{"compound": "ScAl7N8", "space_group": "Cm", "system": "As_N center, ordered-alloy cell, site 2a, Al coordination number 4, mean interatomic distance to these Al atoms 1.94 Å", "method": "r2SCAN meta-GGA", "dNN(As–Al) at q = 0 [Å]": 2.27, "As off-site displacement, q = 0 [Å]": 0.06}